Crystal, Space group, Functional, 450 nm reflectance [%], 550 nm reflectance [%], 633 nm reflectance [%], 650 nm reflectance [%]
PdAgSb4, P21/c, r²SCAN, 66, 63, 63, 63
La4SiPTe2, P2/m, r²SCAN+rVV10, 33, 29, 26, 26
Pt3Al2, P-3m1, r²SCAN, 54, 60, 62, 63
SmCoSi3, I4mm, r²SCAN, 54, 55, 57, 58
V2CoRh, P4/mmm, r²SCAN, 64, 60, 61, 62
NaCrAsO, Pmma, r²SCAN, 33, 30, 30, 30
ScNiPt2, P4/mmm, r²SCAN, 62, 59, 58, 58
Ca3PtIn3Si2, P-62m, r²SCAN, 57, 54, 52, 51
Sr2Pd9Al16, Immm, r²SCAN, 48, 52, 64, 66
La2Y2Pt3, I213, r²SCAN, 28, 60, 65, 65
BaCoAl4, Pmma, r²SCAN, 49, 50, 49, 49
Sc3CO2, Immm, r²SCAN, 21, 17, 5, 5
LaHfCu, P4/nmm, r²SCAN, 56, 57, 61, 62
MgPd4Au, Cmmm, r²SCAN, 55, 60, 63, 64
La2Pt4Zn3In, P-4m2, r²SCAN, 44, 49, 58, 59
LaAu5Ga3, Cmcm, r²SCAN, 55, 58, 63, 64
Nb4Co4Si7, I4/mmm, r²SCAN, 45, 48, 51, 51
Ca2AgSn8, P4/mmm, r²SCAN, 76, 80, 81, 81
Nb2PdGa3, P63/mmc, r²SCAN, 51, 53, 53, 52
Ag2CuGeS4, I-4, r²SCAN, 20, 18, 12, 11
Zr6RuIr5, P2/m, r²SCAN, 46, 54, 58, 58
HfTa2Si, Cmcm, r²SCAN, 51, 51, 54, 54
CaY4Sb5, Immm, r²SCAN+rVV10, 32, 31, 33, 34
Nb4V2Mo3, P-3m1, r²SCAN, 58, 58, 60, 60